short-circuited RuO₂(100)/Hf₀.₅Zr₀.₅O₂(001)/RuO₂(100) capacitor with a polar Pca2_1 film and O-terminated electrodes, 4 cation planes thick, ordered alloy, rutile RuO2 strained to fit the film, abrupt single-domain model, polarization counted from cubic fluorite, polarity named as it started, at the interface that the polarization points away from by r2SCAN+rVV10 (remark: not checked against measurements; the film distorted out of its phase; the film reconstructed here) => Zr(film)–O(electrode) contacts per unit interface area 5.0 per nm², length of the shortest contact between zirconium in the film and oxygen in the electrode 2.11 Å, mean separation of film Zr and electrode O atoms in contact across the interface 2.28 Å, Zr(film)–Ru(electrode) contacts per unit interface area 8.8 per nm², length of the shortest contact between zirconium in the film and ruthenium in the electrode 2.90 Å, mean separation of film Zr and electrode Ru atoms in contact across the interface 3.41 Å
shorted ferroelectric capacitor of (001)-oriented ZrO₂ (space group Pca2_1) with LaO-terminated LaNiO₃(001) electrodes, 8 cation planes thick, cubic perovskite LaNiO3 strained to fit the film, abrupt single-domain model, polarization counted from cubic fluorite, at the interface that the polarization points away from by r2SCAN+rVV10 (remark: not checked against measurements; the electrode is strained by up to 5.7%; an electrode reconstructed) => Zr(film)–O(electrode) contacts per unit interface area 3.8 per nm², length of the shortest contact between zirconium in the film and oxygen in the electrode 2.12 Å, mean separation of film Zr and electrode O atoms in contact across the interface 2.12 Å, O(film)–La(electrode) contacts per unit interface area 15.0 per nm², length of the shortest contact between oxygen in the film and lanthanum in the electrode 2.41 Å, mean separation of film O and electrode La atoms in contact across the interface 2.45 Å